1. Be2MgZn2O5 (Cm), -3% biaxial strain in the (001) plane: DFT (PBEsol) energy relative to the unstrained structure 11.06 meV per atom, average of the two in-plane principal stresses (tension taken as positive) -6.253 GPa
2. ScInO3 (#161), biaxially strained by -1% in the (0001) plane: DFT (PBEsol) energy relative to the unstrained structure 2.600 meV per atom, average of the two in-plane principal stresses (tension taken as positive) -3.313 GPa
3. ordered Mg0.5Hg0.5Se (#160), biaxially strained by -2% in the (10-10) plane: DFT-LDA energy relative to the unstrained structure 4.561 meV per atom, average of the two in-plane principal stresses (tension taken as positive) -1.327 GPa
4. KLiSnN2 (P-4m2), -0.5% biaxial strain in the (100) plane: PET-OMat-S (machine-learned potential) energy relative to the unstrained structure 0.299 meV per atom, average of the two in-plane principal stresses (tension taken as positive) -0.554 GPa